Calculated properties

Within r²SCAN, orthorhombic GaMnSe3 (space group Pnma, No. 62) (at T = 600 K) is found to have a median mean free path of heat-carrying phonons of 9.2 nm, a thermal-conductivity-weighted median phonon group velocity of 1.7 km/s and a median relaxation time of heat-carrying phonons of 5.2 ps. trigonal BaO6PtRu (space group P312, No. 149) (at T = 300 K) was studied in r²SCAN, where its median mean free path of heat-carrying phonons equals 15 nm, its thermal-conductivity-weighted median phonon group velocity equals 2.4 km/s and its median relaxation time of heat-carrying phonons equals 7.6 ps. tetragonal BGeLiO4 (space group I-4, No. 82) (at T = 300 K) was studied in r²SCAN, where its median mean free path of heat-carrying phonons equals 72 nm, its thermal-conductivity-weighted median phonon group velocity equals 3.8 km/s and its median relaxation time of heat-carrying phonons equals 17 ps. tetragonal AlCrO6Pd (space group P42nm, No. 102) (at T = 300 K) was studied in r²SCAN, where its median mean free path of heat-carrying phonons equals 100 nm, its thermal-conductivity-weighted median phonon group velocity equals 4.6 km/s and its median relaxation time of heat-carrying phonons equals 17 ps. Within r2SCAN+U, V5O12 (space group C2) (at 300 K) is found to have a median mean free path of heat-carrying phonons of 2.2 nm, a thermal-conductivity-weighted median phonon group velocity of 2.2 km/s and a median relaxation time of heat-carrying phonons of 1.2 ps. orthorhombic As2MnSr2 (space group Ibam, No. 72) (at T = 600 K) was studied in r2SCAN+rVV10, where its median mean free path of heat-carrying phonons equals 12 nm, its thermal-conductivity-weighted median phonon group velocity equals 2.2 km/s and its median relaxation time of heat-carrying phonons equals 4.8 ps. Hg2GeO4 (space group Fddd) (at 300 K) was studied in r2SCAN+rVV10, where its median mean free path of heat-carrying phonons equals 16 nm, its thermal-conductivity-weighted median phonon group velocity equals 1.7 km/s and its median relaxation time of heat-carrying phonons equals 10 ps. Within r²SCAN, trigonal BaGaOP (space group P3m1, No. 156) (at T = 600 K) is found to have a median mean free path of heat-carrying phonons of 11 nm, a thermal-conductivity-weighted median phonon group velocity of 2.3 km/s and a median relaxation time of heat-carrying phonons of 4.5 ps. Within r²SCAN, orthorhombic Ca2O4Ti (space group Fddd, No. 70) (at T = 600 K) is found to have a median mean free path of heat-carrying phonons of 9.1 nm, a thermal-conductivity-weighted median phonon group velocity of 3.5 km/s and a median relaxation time of heat-carrying phonons of 2.2 ps. orthorhombic ClO3SeTm (space group Pnma, No. 62) (at T = 300 K) was studied in r²SCAN, where its median mean free path of heat-carrying phonons equals 21 nm, its thermal-conductivity-weighted median phonon group velocity equals 2.1 km/s and its median relaxation time of heat-carrying phonons equals 7.8 ps. Within r²SCAN, orthorhombic GeIrP (space group Pmn21, No. 31) (at T = 300 K) is found to have a median mean free path of heat-carrying phonons of 100 nm, a thermal-conductivity-weighted median phonon group velocity of 2.8 km/s and a median relaxation time of heat-carrying phonons of 34 ps. Within r²SCAN, Cu3Nb2O8 (space group P-1) (at 600 K) is found to have a median mean free path of heat-carrying phonons of 16 nm, a thermal-conductivity-weighted median phonon group velocity of 2.9 km/s and a median relaxation time of heat-carrying phonons of 4.7 ps. tetragonal AgCu2S4Sb (space group I-42m, No. 121) (at T = 300 K) was studied in r²SCAN, where its median mean free path of heat-carrying phonons equals 24 nm, its thermal-conductivity-weighted median phonon group velocity equals 1.8 km/s and its median relaxation time of heat-carrying phonons equals 13 ps. monoclinic Cs2Se3Sn (space group C2/m, No. 12) (at T = 300 K) was studied in r2SCAN+rVV10, where its median mean free path of heat-carrying phonons equals 3.4 nm, its thermal-conductivity-weighted median phonon group velocity equals 1.3 km/s and its median relaxation time of heat-carrying phonons equals 2.5 ps. monoclinic CdMgSeTe (space group Cc, No. 9) (at T = 300 K) was studied in r2SCAN+rVV10, where its median mean free path of heat-carrying phonons equals 120 nm, its thermal-conductivity-weighted median phonon group velocity equals 1.8 km/s and its median relaxation time of heat-carrying phonons equals 61 ps. chalcostibite copper antimony disulfide (space group Pnma, No. 62) (at T = 300 K) was studied in r2SCAN+rVV10, where its median mean free path of heat-carrying phonons equals 72 nm, its thermal-conductivity-weighted median phonon group velocity equals 2.1 km/s and its median relaxation time of heat-carrying phonons equals 33 ps. cubic AsCu3S4 (space group P-43m, No. 215) (at T = 300 K) was studied in r²SCAN, where its median mean free path of heat-carrying phonons equals 45 nm, its thermal-conductivity-weighted median phonon group velocity equals 2.3 km/s and its median relaxation time of heat-carrying phonons equals 17 ps. ZrTaVO6 (space group P42nm) (at 300 K) was studied in r2SCAN+U, where its median mean free path of heat-carrying phonons equals 35 nm, its thermal-conductivity-weighted median phonon group velocity equals 3.3 km/s and its median relaxation time of heat-carrying phonons equals 9.1 ps. Within r²SCAN, orthorhombic B2CaRh2 (space group Fddd, No. 70) (at T = 300 K) is found to have a median mean free path of heat-carrying phonons of 49 nm, a thermal-conductivity-weighted median phonon group velocity of 3.0 km/s and a median relaxation time of heat-carrying phonons of 16 ps. LaNbO4 (space group P2/c) (at 600 K) was studied in r²SCAN, where its median mean free path of heat-carrying phonons equals 9.1 nm, its thermal-conductivity-weighted median phonon group velocity equals 3.0 km/s and its median relaxation time of heat-carrying phonons equals 2.7 ps. Within r²SCAN, tetragonal FMgSbSr (space group P4/nmm, No. 129) (at T = 300 K) is found to have a median mean free path of heat-carrying phonons of 17 nm, a thermal-conductivity-weighted median phonon group velocity of 2.1 km/s and a median relaxation time of heat-carrying phonons of 7.6 ps. Within r²SCAN, Sr3ZnPtO6 (space group R-3c) (at 300 K) is found to have a median mean free path of heat-carrying phonons of 10 nm, a thermal-conductivity-weighted median phonon group velocity of 2.8 km/s and a median relaxation time of heat-carrying phonons of 3.4 ps. Within r2SCAN+U, CoCrF6 (space group P-1) (at 600 K) is found to have a median mean free path of heat-carrying phonons of 7.8 nm, a thermal-conductivity-weighted median phonon group velocity of 3.4 km/s and a median relaxation time of heat-carrying phonons of 2.2 ps. Within r2SCAN+rVV10, BaEr2Se4 (space group Pnma) (at 300 K) is found to have a median mean free path of heat-carrying phonons of 30 nm, a thermal-conductivity-weighted median phonon group velocity of 1.9 km/s and a median relaxation time of heat-carrying phonons of 15 ps.